DFT results

Compound	Case	Functional	Remark	⁷¹Ga quadrupolar coupling constant C_Q [MHz]	Quadrupolar asymmetry parameter η_Q
amorphous In-Ga-Zn oxide (In:Ga:Zn = 3:2:1)	Ga atom (bonded to 4 O; 3.48 Å from the defect) at an O vacancy holding one H (charge -1; as H on metal; the missing O was bonded to 4 In; nearest metals In at 1.9 Å, In at 2.1 Å, In at 2.4 Å, In at 2.9 Å and Ga at 3.5 Å)	r2SCAN	such values missed their lab check; a learned potential made the glass; it may ionize in a larger cell; metals trap two of the electrons, and in HSE06 such forms are almost never as stable as charge +1	21.8	0.74
am-Ga2O3	Ga atom (neighbours O at 1.87, 2.00, 2.05 and 2.06 Å; H at 1.52 Å; nearest metal Ga at 3.03 Å; 1.52 Å from the defect) at an O vacancy with one H 2.5 Å away (charge -1; as H on metal; the missing O was bonded to 3 Ga; the metals nearest to the vacant site are Ga at 1.1 Å, Ga at 1.6 Å, Ga at 2.5 Å, Ga at 3.1 Å and Ga at 3.4 Å)	HSE06 on r2SCAN geometries	such values missed their lab check; a learned potential made the glass; metals trap two of the electrons	-40.3	0.30